First-principles data

| Formula | Symmetry | Case | Method | Remark | Formation enthalpy [eV per atom] |
|---|---|---|---|---|---|
| trigonal WTaN2 | P3m1 | - | SCAN | doubtful: it includes the strain energy of another functional's geometry | -0.4 |
| monoclinic Co2Pt5RuSi8 | Cm | - | r²SCAN | doubtful: it includes the strain energy of another functional's geometry | -0.6 |
| Ga4B2N3Sb3 | Cm | - | PBEsol | - | 0.0 |
| cubic Sr2PbNbO6 | Fm-3m | - | PBEsol | - | -2.4 |
| tetragonal Ba2TiPbO6 | P4/mmm | - | WC | - | -2.6 |
| orthorhombic ordered Cd0.5Zn0.5O | Cmmm | - | TPSS | doubtful: it includes the strain energy of another functional's geometry | -1.2 |
| tetragonal ordered CdS0.6Se0.4 | I-4m2 | - | revTPSS | doubtful: it includes the strain energy of another functional's geometry | -0.6 |
| Bi2InSbSe6 | - | nanosheet | PBEsol | - | -0.4 |
| orthorhombic CaFeIn4 | Cmcm | - | PBE | - | -0.1 |
| tetragonal InGaScAs3 | I4mm | - | PBE | - | -0.4 |
| B2 NiZn | - | - | r²SCAN | doubtful: it includes the strain energy of another functional's geometry | -0.2 |
| cubic BaSrDyTaO6 | F-43m | - | SevenNet-l3i5 (machine-learned potential) | - | -3.1 |
| monoclinic Na6Li2Ni5O10 | Cm | - | PBE+U | - | -1.4 |
| monoclinic Ge4Si5C5 | Cm | - | LDA | doubtful: it includes the strain energy of another functional's geometry | 0.5 |
| La2AsN | P4/mmm | - | r²SCAN | - | -1.3 |
| tetragonal HfZrTi2S8 | P422 | - | MACE-MPA-0 (machine-learned potential) | - | -1.1 |